DFT results

Calculations on D022 VPt<sub>3</sub> [I4/mmm] with r2SCAN+rVV10 yield a lattice constant a of 3.848 Å and a lattice constant c of 7.879 Å. Experiment gives it a = 3.86 Å (TiAl3 type (DO22)).